Simulation summary

rev-vdW-DF2 run on splitting of surface-bound N2H4 into 2 surface-bound NH2 fragments on rhodium(111) with a pre-existing fluorine coverage of 11.9 atoms per nm², cell cross-section 1.01 nm^2 (remark: this method missed its lab check on clean surfaces' barriers) finished: reaction barrier measured from the adsorbed reactant = 2.16 eV, transition-state destabilization relative to the clean surface, both energies referenced to the gas (positive = less stable) = 0.07 eV
DLPNO-CCSD(T)/CBS//B3LYP-D4 plus ωB97M-V/SMD solvation run on Si-N bond breaking by acid hydrolysis (H3O⁺ in water, Si3N4 cluster model SiF3-NHSiH3), without additional explicit water molecules, etchant 1 mol L⁻¹, associative route (remark: this method missed its lab check; the change with temperature is unreliable; with so few waters the barrier may be far off; ωB97M-V's Si-N barriers are far below those from measured etch rates) finished: log10 of the Eyring rate constant per bond (s⁻¹) at 80 °C and 1 M etchant = -0.6, log10 of the Eyring rate constant per bond (s⁻¹) at 160 °C and 1 M etchant = 1.4
HISS run on an O vacancy holding one H in amorphous In-Sb oxide (In:Sb = 5:1), Fermi level at the conduction band minimum, against ½O2 and ½H2 (remark: a learned potential made the glass; not checked against measurements; some of its traps are shallow in r2SCAN, and may ionise in a larger cell) finished: std. dev. of formation energy over sites, q = -1 = 0.34 eV
r2SCAN molecular dynamics run on initially bare Mo(100), then modified (added N: 7.6 per nm²), recoil ejection of N from the surface, kick along the outward normal to the N atom, which has 4 N-Mo bonds to the surface and lies 0.03 Å below the highest atom, 0.79 nm² cell at 0 K, one trajectory after a recoil of 7.563 eV finished: out-of-plane kinetic energy of the nitrogen atom at 5.42 fs = 6.37 eV, out-of-plane kinetic energy of the nitrogen atom at 11.67 fs = 4.10 eV, out-of-plane kinetic energy of the nitrogen atom at 18.35 fs = 2.30 eV, out-of-plane kinetic energy of the nitrogen atom at 29.52 fs = 1.07 eV, out-of-plane kinetic energy of the nitrogen atom at 44.87 fs = 0.59 eV, out-of-plane kinetic energy of the nitrogen atom at 64.52 fs = 0.38 eV
rev-vdW-DF2 run on a parallel bilayer of WSi2N4 on MoSi2N4 sliding from AbBcBbA BcCaCcB to AbBcBbA CaAbAaC stacking, sites lettered from the bottom, anions in capitals, strained to a common lattice (remark: not checked against measurements) finished: peak interlayer shear stress (out of AbBcBbA CaAbAaC stacking) = 470 MPa
HSE06 on r2SCAN+rVV10 geometries run on 2H-WSe2 (P63/mmc) with Os on 4.17% of the W sites (6.7×10²⁰ cm⁻³), bulk layered crystal, periodic array of neutral dopants, at the undoped r2SCAN+rVV10 lattice, site symmetry mm2, no spin-orbit coupling (remark: not checked against measurements) finished: calculated VBM-referenced mean energy of the in-gap impurity band (IB) = 0.48 eV, calculated lower edge of the in-gap impurity band relative to the VBM = 0.37 eV, calculated top of the impurity band in the band gap, measured from the valence band maximum = 0.55 eV, fractional occupancy f of the in-gap impurity band = 100 %, Os character of the in-gap impurity band = 18 %, contribution of the atoms neighboring Os to the in-gap impurity band = 11 %
DFT-PBEsol run on TiO2 [P4_2/mnm], rutile structure, uniaxial tensile stress along [100] (remark: past the first instability in r2SCAN) finished: true stress σ at a tensile strain of 17.5% = 26.3 GPa, true stress σ at a tensile strain of 20% = 28.7 GPa, true stress σ at a tensile strain of 22.5% = 30.6 GPa, true stress σ at a tensile strain of 25% = 31.6 GPa, true stress σ at a tensile strain of 27.5% = 32.3 GPa, true stress σ at a tensile strain of 30% = 32.2 GPa
r2SCAN+rVV10 run on antipolar Pbca phase of Hf0.5Zr0.5O2 with Mg and W substituted on 6.25% and 6.25% of the cation sites, respectively, fully relaxed, single Hf14Zr14Mg2W2O64 SQS (remark: not checked against measurements) finished: energy difference from the polar Pca2_1 phase, E − E(Pca2_1) = -10.6 meV per formula unit
r2SCAN+rVV10 run on clean AlSb (110), neutral Mg atom on Al's site, periodic surface cell, 1.61 nm² finished: avg. Mg-host bond length (top atomic layer) = 2.76 Å, mean Mg–host bond length d_avg at a site in the second atomic layer = 2.82 Å, average magnesium–host bond length (magnesium in the third atomic layer) = 2.77 Å, mean length of the Mg atom's bonds to the host in the fourth atomic layer = 2.76 Å, d_avg of the Mg–host bonds with Mg in atomic layer 6 = 2.76 Å
DFT (r2SCAN) run on CoSi [P2_13], freestanding 0.62 nm (110) film, Si-terminated 12-layer film, both faces cut 0.58 Å above the next Co/Si layer, one-sided ordered Cl adsorption of 3.7 atoms/nm² on the top (remark: magnetic here, unlike the bulk, perhaps spuriously) finished: Cl height above the topmost atom of the film = 1.67 Å, minimum distance between adsorbed Cl and its nearest Si neighbor = 2.10 Å, minimum distance between adsorbed Cl and its nearest Co neighbor = 2.45 Å
DD-r2SCAN run on wurtzite GaN [P63mc], As on N's site next to Mg on Ga's site, in its lowest form at each charge (remark: the pair may not be bound; not checked against measurements) finished: (0/-1) thermodynamic transition level above the valence band edge = 1.54 eV, dε(0/-1)/dP, referenced to the VBM = 4 meV/GPa, shift per unit pressure of the (0/-1) trap depth measured from the conduction band edge, EC − ET = 33 meV/GPa
PBEsol on rescaled r2SCAN geometries run on Co [Fm-3m], Ru-O pair (Ru on Co's site and interstitial O), 108-site supercell, 3.07 Å apart, sharing 3 host neighbours, O beside 6 Co, parallel moments (remark: not checked against measurements) finished: Eb (positive if bound) = -0.045 eV
ωB97M-V//ωB97X-D3(BJ) run on gaseous Ti(NMe2)3(OSiH3), name: tris(dimethylamido)(siloxo)titanium finished: titanium 3d content of the orbital containing the added electron in the relaxed negative ion = 89 %, r.m.s. radius of the attached electron's orbital in the geometry-optimised anion = 1.2 Å
LAK on r2SCAN geometries run on amorphous In-Zn oxide (In:Zn = 1:5), In atom (bonded to 6 O; to 5 O without the defect; 3.82 Å from the defect) at an O vacancy holding one H (charge +1; as H on metal; the missing O was bonded to 1 In and 3 Zn; nearest metals In at 2.0 Å, Zn at 2.1 Å, Zn at 2.3 Å, Zn at 3.1 Å and Zn at 3.2 Å) (remark: such values missed their lab check, which had only other elements; a learned potential made the glass) finished: QCC C_Q for In-115 = -141 MHz
r2SCAN+rVV10 run on antipolar orthorhombic (Pbca) ZrO2 with Sc on 6.25% of the cation sites, compensating vacancies on 1.56% of the O sites and uncompensated vacancies on 3.12% of the O sites, stress-free, one quasi-random Zr30Sc2O61 cell finished: average Bader charge of Sc = 2.08 e, average Bader charge of Zr = 2.61 e, average Bader charge of O = -1.35 e
hybrid DFT (HSE06) run on Ge-I, complex of substitutional As and substitutional P, C_3v configuration in the 0 charge state, lattice constants fixed at measured values finished: mean bond length d_P–Ge from the defect P to its 3 nearest Ge atoms (64-atom host supercell, 1×1×1 k-mesh) = 2.334 Å